Formula & Case & Theory & Remark & Result \\
\hline
Sb2Te3 & primary knock-on antimony atom, tetradymite structure, recoil atom with 6 Te bonds, 140-atom supercell at 0 K, r2SCAN+rVV10 equilibrium lattice, kicked along [-0.07 1 -0.93 -0.04], 44° off the nearest bond, line of flight 2.0 Å from the Sb atom 3.8 Å ahead, one trajectory, recoil energy 9.95 eV & r2SCAN molecular dynamics & - & instantaneous KE of the primary recoil (t = 79.49 fs) 3.28 eV; instantaneous KE of the primary recoil (t = 114.15 fs) 0.93 eV; instantaneous KE of the primary recoil (t = 173.26 fs) 0.01 eV; instantaneous KE of the primary recoil (t = 255.76 fs) 0.12 eV; instantaneous KE of the primary recoil (t = 383.26 fs) 0.20 eV; instantaneous KE of the primary recoil (t = 578.26 fs) 0.73 eV \\
S2W & primary knock-on sulfur atom, 2H, atom with 3 W neighbours, 150-atom supercell, 0 K, lattice constants from r2SCAN+rVV10, PKA direction ≈3° from [0001], 47° from the direction to a bonded neighbour, path passing 0.2 Å from the S atom 3.1 Å along it, one MD run with a 35.7 eV PKA & r2SCAN molecular dynamics & may be off, as a trajectory didn't conserve energy well & instantaneous KE of the primary recoil (t = 442.26 fs) 4.06 eV; instantaneous KE of the primary recoil (t = 664.46 fs) 1.32 eV; instantaneous KE of the primary recoil (t = 996.8 fs) 0.20 eV; instantaneous KE of the primary recoil (t = 1490.34 fs) 0.26 eV \\